Simulation summary

With r2SCAN, we obtain for Ta2Ni3Al (P63/mmc) an unscreened free-electron (Drude) plasma energy of 3.31 eV, a lowest bare plasma energy over all polarisations of 3.07 eV, a lowest bulk plasmon energy of 8.75 eV, an αs (opaque sample) of 39 %, a VLT (10 nm film) of 18 % and a hyperbolic spectral bandwidth Δ(ħω) of 0.00 eV.
Calculations on L12 NaPb3 with r2SCAN yield an unscreened free-electron (Drude) plasma energy of 7.21 eV, a lowest bulk plasmon energy of 12.19 eV, a negative of the ratio of the real to the imaginary part of the permittivity at 633 nm of 1.8, an αs (opaque sample) of 19 %, a VLT (10 nm film) of 21 % and an absorptive part ε2 of the interband dielectric function averaged from 800 to 2500 nm of 42.
With r2SCAN, we obtain for LaAuSi2 (Cmcm) an unscreened free-electron (Drude) plasma energy of 3.59 eV, a lowest bare plasma energy over all polarisations of 2.69 eV, a lowest bulk plasmon energy of 13.34 eV, a negative of the ratio of the real to the imaginary part of the permittivity at 633 nm of 0.13, an αs (opaque sample) of 41 % and a VLT (10 nm film) of 27 %.
With r2SCAN, we obtain for ScB4 (P4/mbm) an unscreened free-electron (Drude) plasma energy of 3.32 eV, a lowest bare plasma energy over all polarisations of 2.77 eV, a lowest bulk plasmon energy of 10.13 eV, an αs (opaque sample) of 51 %, a VLT (10 nm film) of 37 % and a hyperbolic spectral bandwidth Δ(ħω) of 0.00 eV.
Calculations on MgNiCu (Imma) with r2SCAN yield an unscreened free-electron (Drude) plasma energy of 5.30 eV, a lowest bare plasma energy over all polarisations of 5.02 eV, a lowest bulk plasmon energy of 11.06 eV, a negative of the ratio of the real to the imaginary part of the permittivity at 633 nm of 0.64, an αs (opaque sample) of 31 % and a VLT (10 nm film) of 27 %.
Calculations on MgAgAu2 (Pmmn) with r2SCAN yield an unscreened free-electron (Drude) plasma energy of 7.64 eV, a lowest bare plasma energy over all polarisations of 7.20 eV, a negative of the ratio of the real to the imaginary part of the permittivity at 633 nm of 2.7, an αs (opaque sample) of 16 %, a VLT (10 nm film) of 37 % and a hyperbolic spectral bandwidth Δ(ħω) of 0.00 eV.
Calculations on RuIrZn (I4mm) with r2SCAN yield an unscreened free-electron (Drude) plasma energy of 5.03 eV, a lowest bare plasma energy over all polarisations of 4.17 eV, a lowest bulk plasmon energy of 14.56 eV, an αs (opaque sample) of 36 %, a VLT (10 nm film) of 14 % and a hyperbolic spectral bandwidth Δ(ħω) of 0.00 eV.
With r2SCAN, we obtain for Y2Rh3Ge (R-3m) an unscreened free-electron (Drude) plasma energy of 4.35 eV, a lowest bare plasma energy over all polarisations of 3.47 eV, a lowest bulk plasmon energy of 12.32 eV, a negative of the ratio of the real to the imaginary part of the permittivity at 633 nm of 0.05, an αs (opaque sample) of 39 % and a VLT (10 nm film) of 19 %.
With r2SCAN, we obtain for CuZn2Ga8 (P4/mmm) an unscreened free-electron (Drude) plasma energy of 9.39 eV, a lowest bare plasma energy over all polarisations of 8.60 eV, a lowest bulk plasmon energy of 13.97 eV, a negative of the ratio of the real to the imaginary part of the permittivity at 633 nm of 1.7, an αs (opaque sample) of 11 % and a VLT (10 nm film) of 9 %.
With r2SCAN, we obtain for YCo2As2 (I4/mmm) an unscreened free-electron (Drude) plasma energy of 4.18 eV, a lowest bare plasma energy over all polarisations of 3.73 eV, a lowest bulk plasmon energy of 18.65 eV, an αs (opaque sample) of 49 %, a VLT (10 nm film) of 31 % and a hyperbolic spectral bandwidth Δ(ħω) of 0.00 eV.
With r2SCAN, we obtain for CaAl (Cmcm) an unscreened free-electron (Drude) plasma energy of 4.01 eV, a lowest bare plasma energy over all polarisations of 3.11 eV, a lowest bulk plasmon energy of 11.70 eV, a negative of the ratio of the real to the imaginary part of the permittivity at 633 nm of 0.35, an αs (opaque sample) of 40 % and a VLT (10 nm film) of 32 %.
Calculations on TiNb2Ir5 (Pbam) with r2SCAN yield an unscreened free-electron (Drude) plasma energy of 3.42 eV, a lowest bare plasma energy over all polarisations of 2.80 eV, a lowest bulk plasmon energy of 13.68 eV, an αs (opaque sample) of 40 %, a VLT (10 nm film) of 13 % and a hyperbolic spectral bandwidth Δ(ħω) of 0.00 eV.